First-principles data

When a free-standing (101) film of 8 cation layers cut from polar orthorhombic (Pca21) HfO2 (polar axis c, with 1 H2O taken up on each face and 1 × (H⁺ taken off on the positive face and H⁺ added on the negative face) per 36 Å² cell) is calculated with r2SCAN+rVV10 (remark: not checked against measurements), the mean cation–anion bond length in cation layer 1 (numbered from the positively polarized face) is 2.071 Å, the mean cation–anion bond length in cation layer 2 (numbered from the positively polarized face) is 2.159 Å, the mean cation–anion bond length in cation layer 3 (numbered from the positively polarized face) is 2.141 Å, the mean cation–anion bond length in cation layer 4 (numbered from the positively polarized face) is 2.133 Å, the mean cation–anion bond length in cation layer 5 (numbered from the positively polarized face) is 2.132 Å and the mean cation–anion bond length in cation layer 6 (numbered from the positively polarized face) is 2.131 Å.
We ran PBE0-D3(BJ)//ωB97X-D3(BJ) on the gas-phase dissociation SnMe2(SiH3) → SnMe(SiH3) + CH3 (remark: not checked against measurements) and found that its bond dissociation energy (BDE) at 0 K is 1.83 eV.
We ran DFT-r2SCAN on Sb incorporated on the Si sublattice at the CoSi2/3C-SiC coincidence interface (both crystals (111)-oriented and Si-terminated) (substituting on the most compressed Si site, one solute atom per 1.10 nm², matched at 9:13 surface cells, rotated by 13.9°, SiC strained by 1.5% and 1.5%) (remark: not checked against measurements; an idealized interface, with no sites tried inside the SiC) and found that its E_seg vs. substitutional solute in bulk CoSi2 (E_seg < 0: segregation favored) is 0.45 eV.
When the etch step (*Si)SiCl3 + HCl(g) → *SiH + SiCl4(g) (HCl breaking the last Si-Si back bond; once the site has reacted with 2 HCl) on H-terminated Si(100)-(2×1), one H per dimer atom (1.18 nm² cell) is calculated with r2SCAN+rVV10, the zero-point correction to the adsorption energy before reaction is 0.02 eV.
We ran DFT-r2SCAN on an O vacancy with added H near the interface of amorphous Al2O3 on amorphous In3GaZn2O8 (0.4 Å into the amorphous Al2O3 from interface 1) (remark: one site in one model; a lower structure may be missing; the passivant doesn't stay bonded at the defect; includes a wider rearrangement of the stack; its depth differs with its charge; not checked against measurements) and found that its binding energy with respect to atomic H (positive = exothermic binding) at EF = EV of amorphous In3GaZn2O8 is 4.19 eV, its H binding energy with EF at midgap of a-In3GaZn2O8 (free-atom reference, positive = bound) is 3.60 eV and its binding energy of H relative to a free H atom (positive if bound), Fermi level at the CBM of amorphous In3GaZn2O8 is 3.01 eV.
We ran r2SCAN+rVV10 on La-doped polar orthorhombic Hf0.5Zr0.5O2 (Pca2₁) with La on 6.25% of cation sites and charge-compensating vacancies on 1.56% of O sites ((001) film at -3% biaxial strain, one quasi-random Hf15Zr15La2O63 cell) (remark: not checked against measurements) and found that its unit-cell parameter a is 5.123 Å, its lattice constant b is 4.914 Å and its c lattice parameter is 5.223 Å.
We ran transition-state theory on rev-vdW-DF2//r2SCAN+rVV10 on the reaction N-H* + HfCl4 → N-HfCl3* + HCl on AlN(0001) with θ(NH2) = 0.75 and θ(NH3) = 0.25 per top-layer Al atom (1.00 nm² cell, gas at 10 Pa) (remark: this method missed its lab check on sticking probabilities; the polar slab has an unscreened field) and found that its Arrhenius parameter Ea for the rate constant from the adsorbed state at 250 °C is 0.80 eV, its decadic logarithm of the rate coefficient in s⁻¹ for reaction out of the adsorbed state at 250 °C is 5.6, its log10 of the rate constant of the reverse reaction in s⁻¹ at 250 °C is 6.0 and its log10 of the reactive sticking probability at 250 °C is -1.6.
We ran ωB97X-D3(BJ) on gaseous Ti(SH)4⁻ (doublet, anion of: tetrakis(sulfanyl)titanium) and found that its Hirshfeld charge of the titanium atom is 0.19 e, its Hirshfeld fragment charge per hydrosulfido ligand is -0.30 e, its Hirshfeld spin on Ti is 0.90 and its Hirshfeld spin population on each sulfanyl ligand is 0.02.
When the reaction Ni(CH3N(CH3)CHCH(CH3)O)* → Ni* + CH3N(CH3)CHCH(CH3)O* on Ni/Si-terminated NiSi(111) is calculated with optB88-vdW//rev-vdW-DF2 (remark: this method puts whole depositions too far uphill), the energy change of the surface reaction, each species adsorbed on its own is -0.19 eV.
When O-site N in amorphous In-Ga mixed oxide ([In]:[Ga] = 1:5) (at an O site originally bonded to Ga at 1.91 Å, Ga at 2.06 Å, Ga at 2.07 Å, In at 2.33 Å) is calculated with DFT-r2SCAN (remark: a learned potential made the glass; not checked against measurements, and a related check on crystals missed; a single hole may be bound too weakly; one site in one model), the transition level ε(+1/0) measured down from the CBM is 1.34 eV, the transition level ε(0/-1) measured down from the CBM is 1.52 eV, the transition level ε(+1/0) measured from the VBM is 0.74 eV and the transition level ε(0/-1) measured from the VBM is 0.57 eV.
We ran rev-vdW-DF2 on the loss of one H atom from adsorbed CH3C(CH2)NC(CH3)N to the Al/Ni-terminated NiAl(110) surface, leaving CH3C(CH)NC(CH3)N* and H* and found that its stretched C-H bond length in the TS geometry (bond breaking) is 1.62 Å, its modulus of the imaginary harmonic frequency of the transition structure on a rigid slab is 840 cm-1, its net Bader charge on the adsorbate in the activated complex is -2.00 e and its change in forward activation energy on including zero-point energy is -0.14 eV.
When the gas-phase dissociative electron attachment e⁻ + SnCl3(OH) → SnCl3⁻ + OH is calculated with CCSD(T)//ωB97X-D3(BJ) (remark: not checked against measurements), the thermochemical onset at 0 K is -0.41 eV.